DFT results

Crystal, Symmetry, Functional, Remark, Formation energy referenced to the P63mc phases of BP and BAs [meV/atom]
B8As3P5, "Cm, no. 8", PBEsol+D3, doubtful: it includes the strain energy of another functional's geometry, 8.525